Simulation summary

According to r²SCAN, an O atom (bonded to 1 Ga and 3 Zn; 2.89 Å from the defect) at an O vacancy (charge +2; the missing O was bonded to 1 In, 1 Ga and 1 Zn; nearest metals Zn at 1.9 Å, In at 2.2 Å, Zn at 2.5 Å, Ga at 3.1 Å and Zn at 3.4 Å) in melt-quenched amorphous InGaZnO4 (quench rate 270 K/ps) (remark: not checked against measurements; a learned potential made the glass; includes a lasting rearrangement of the glass; without the cell's charged background, about 0.2 eV higher per unit of positive charge; with the core hole its sign may differ) has an O 1s XPS binding energy shift (initial-state approximation) referenced to the mean of all O sites in the defect-free film of -0.02 eV and an initial-state O 1s core-level shift (CLS) from the same atom's binding energy in the pristine structure of 0.08 eV.
According to r²SCAN, an O atom (neighbours Zn at 1.93 Å (which has 4 O), Ga at 1.96 Å (4 O), In at 2.14 Å (5 O), In at 2.58 Å (6 O); 2.04 Å from the defect) at an O vacancy with one H 3.9 Å away (charge -1; as H on metal; the missing O was bonded to 1 In, 2 Ga and 1 Zn; the metals nearest to the vacant site are Ga at 1.8 Å, In at 2.0 Å, In at 2.2 Å, Zn at 2.5 Å and In at 3.2 Å) in non-crystalline In–Ga–Zn oxide with [In]:[Ga]:[Zn] = 1:2:1 (remark: not checked against measurements; a learned potential made the glass; the structure isn't a minimum in HSE06; metals trap two of the electrons, and in HSE06 such forms are almost never as stable as charge +1; without the cell's charged background, about 0.2 eV higher per unit of positive charge; with the core hole its sign may differ) has an O 1s XPS binding energy shift (initial-state approximation) referenced to the mean of all O sites in the defect-free film of -0.57 eV and an initial-state O 1s core-level shift (CLS) from the same atom's binding energy in the pristine structure of -0.63 eV.